La2NiGa10 in I4/mmm, +2% biaxial strain in the (100) plane by r²SCAN → density of states N(E) averaged over approximately EF ± 0.4 eV 0.247 states/eV per atom, ⟨σ∥⟩ (tension positive) 2.274 GPa
Cd3Dy in I4/mmm, +1.2% uniaxial strain along [110] by PBEsol → density of states N(E) averaged over approximately EF ± 0.4 eV 1.404 states/eV per atom, E_strained − E_unstrained -16.30 meV atom⁻¹, tension-positive uniaxial stress 0.227 GPa
SbNiO3 in No. 62 by r²SCAN (remark: not the ground state) → density of states N(E) averaged over approximately EF ± 0.4 eV 0.271 states/eV per atom, spin polarisation near the Fermi level -6.55 %, maximum site-projected spin moment 1.645 μB
Mn2FeAl3 in P4/mmm, +2% biaxial strain in the (001) plane, other dimensions held by PBEsol → density of states N(E) averaged over approximately EF ± 0.4 eV 0.899 states/eV per atom, maximum site-projected spin moment 2.132 μB, magnetocrystalline anisotropy per atom (positive favours an easy axis over an easy plane) 0.083 meV atom⁻¹, magnetocrystalline anisotropy energy density (positive for an easy axis) 1.049 MJ/m³, orbital moment of the most magnetic element 0.044 μB, ⟨σ∥⟩ (tension positive) 6.858 GPa
HfSn3S6Te2 in No. 156 by LDA → density of states N(E) averaged over approximately EF ± 0.4 eV 0.218 states/eV per atom
HfTiMo2Si8 in P2 by LDA → density of states N(E) averaged over approximately EF ± 0.4 eV 0.355 states/eV per atom
MnFe3B4 in No. 25 by PBEsol → density of states N(E) averaged over approximately EF ± 0.4 eV 0.701 states/eV per atom, spin polarisation near the Fermi level -36.21 %, maximum site-projected spin moment 1.556 μB
Ag2Sb2MnSe6 in No. 12 by r2SCAN+rVV10 → density of states N(E) averaged over approximately EF ± 0.4 eV 0.380 states/eV per atom, spin polarisation near the Fermi level 35.22 %, maximum site-projected spin moment 4.280 μB